Calculations on C$_8$H$_2$Cl$_4$O$_4$ (C2/m) (at a pressure of 3 GPa) with G0W0+BSE yield a binding energy E$_{bind}$ of the lowest momentum-direct exciton of 1.577 eV, a lowest optically allowed excitonic transition energy of 4.111 eV and an index of refraction at 589 nm (excitons included) of 1.909.

Calculations on ε-molybdic oxide ([100] axis strained by +3%, remaining dimensions unchanged) with HSE06+BSE yield a binding energy E$_{bind}$ of the lowest momentum-direct exciton of 1.548 eV, a lowest optically allowed excitonic transition energy of 3.849 eV and an index of refraction at 589 nm (excitons included) of 2.391. In the lab, unstrained MoO3 (Pnma) shows a refractive index of 2.3.

With G0W0+BSE, we obtain for BaCaPH (P63mc) a binding energy E$_{bind}$ of the lowest momentum-direct exciton of 0.374 eV and an index of refraction at 589 nm (excitons included) of 2.648.

With HSE06+BSE, we obtain for CH$_4$N$_2$O (Pnma) a binding energy E$_{bind}$ of the lowest momentum-direct exciton of 2.669 eV, a lowest optically allowed excitonic transition energy of 5.182 eV and an index of refraction at 589 nm (excitons included) of 1.694.

With HSE06+BSE, we obtain for BaSiAs$_2$O$_8$ (C2/m) a binding energy E$_{bind}$ of the lowest momentum-direct exciton of 1.117 eV, a lowest optically allowed excitonic transition energy of 4.743 eV and an index of refraction at 589 nm (excitons included) of 1.786.

With HSE06+BSE, we obtain for SrN$_6$ (P2$_1$/m) ([100] axis strained by +1.5%, remaining dimensions unchanged) a binding energy E$_{bind}$ of the lowest momentum-direct exciton of 2.529 eV, a 589 nm reflectivity of 8.359 % and a n(589 nm) of 1.813.

With HSE06+BSE, we obtain for Kr (Fm-3m) (at 4 GPa) a binding energy E$_{bind}$ of the lowest momentum-direct exciton of 0.971 eV, a lowest optically allowed excitonic transition energy of 8.052 eV and an index of refraction at 589 nm (excitons included) of 1.687. Measurements on Kr (solid, Fm-3m) at ambient pressure find an exciton binding energy of 1.5 eV (Frenkel exciton ground state) and a refractive index of 1.367 (at 589 nm, 67 K).

Calculations on C10HgMn2O10 (P-1) with G0W0+BSE yield a binding energy E$_{bind}$ of the lowest momentum-direct exciton of 1.194 eV, a lowest optically allowed excitonic transition energy of 3.768 eV and an index of refraction at 589 nm (excitons included) of 2.032.

With HSE06+BSE, we obtain for alpha-quartz germanium oxide ([1-100] axis strained uniaxially by +0.75%) a binding energy E$_{bind}$ of the lowest momentum-direct exciton of 0.769 eV and an index of refraction at 589 nm (excitons included) of 1.771. When unstrained GeO2 (crystalline, 4-coordinated Ge, P3121) is measured, the refractive index is 1.708 (at 589 nm, mean over crystal directions if anisotropic).

With HSE06+BSE, we obtain for ordered Mg$_2$Sn$_{0.25}$Si$_{0.75}$O$_4$ (Pm) a binding energy E$_{bind}$ of the lowest momentum-direct exciton of 1.103 eV, a lowest optically allowed excitonic transition energy of 4.400 eV, a strong-absorption onset (α = 10 μm⁻¹) of 4.350 eV, a 589 nm reflectivity of 8.058 % and a n(589 nm) of 1.793.

With HSE06+BSE, we obtain for ScKS$_2$O$_8$ (C2/m) (cell parameters taken from ScAgS$_2$O$_8$) a binding energy E$_{bind}$ of the lowest momentum-direct exciton of 1.668 eV, a lowest optically allowed excitonic transition energy of 5.002 eV, a strong-absorption onset (α = 10 μm⁻¹) of 4.905 eV, a 589 nm reflectivity of 6.740 % and a n(589 nm) of 1.701. When unstrained ScKS2O8 (phase not stated) is measured, the refractive index is 1.528 (single crystal, at 589 nm, in the basal plane, crystals regarded as uniaxial positive).

With HSE06+BSE, we obtain for ordered In$_{0.5}$Al$_{0.5}$Cl$_3$ (C2) ([100] axis strained uniaxially by +1.5%) a binding energy E$_{bind}$ of the lowest momentum-direct exciton of 1.289 eV, a lowest optically allowed excitonic transition energy of 4.253 eV, a strong-absorption onset (α = 10 μm⁻¹) of 4.199 eV, a 589 nm reflectivity of 10.07 % and a n(589 nm) of 1.930.